Computed values

At the r²SCAN level, LaThSi₂ (Amm2) shows a bulk modulus of 81 GPa. At the r2SCAN+rVV10, averaged at 300 K level, Y₃Bi₄O₈Cl₅ (P4mm) shows a mean hole mass of 1.22 mₑ. At the PBEsol+DMFT at 600 K, paramagnetic level, NiTcO₃ (R-3) (double counting: following, kelvin: 600) shows a paramagnet's gap by DMFT of 1.0 eV, a paramagnet's largest lasting local moment along one axis by DMFT of 2.6 μB and a largest instantaneous local moment along one axis by DMFT of 2.81 μB. According to r²SCAN, Mn₂Sb₂Te₅ (P6₃/mmc) has a spin polarisation of a current along its best direction of 0.0 %, a largest altermagnetic splitting of 0.00 eV, a mean altermagnetic splitting of 0.000 eV and a lead of the best altermagnetic order over the best other of -0.7 meV per magnetic atom.